- ordered Al0.5In0.5Se [Cm, No. 8]: B1WC calculated band-gap energy 1.96 eV
- LaPtAlSi2 [I4mm], (100) surface, 6.5 Å film: HISS calculated band-gap energy 0.00 eV
- KLi2As (010) surface [Pmmn, No. 59], slab thickness = 9.9 Å: HSE06 hybrid DFT calculated band-gap energy 1.47 eV
- ScNiP (010) surface [Pnma, No. 62], slab thickness = 7.4 Å: HSE06 hybrid DFT calculated band-gap energy 0.28 eV
- Cs4Na4Tl4BiSb3 [R3m, No. 160]: HSE06 hybrid DFT calculated band-gap energy 0.72 eV
- MgYAl (10-10) surface [P63/mmc, No. 194], slab thickness = 17.4 Å: HSE06 hybrid DFT calculated band-gap energy 0.00 eV
- Co3B [I-42m, No. 121]: HISS calculated band-gap energy 0.00 eV; vs measured: Co3B (Pnma): band gap 0 eV (a metal, no gap)
- MgHg2S3 [Imm2, No. 44]: r²SCAN-L calculated band-gap energy 0.80 eV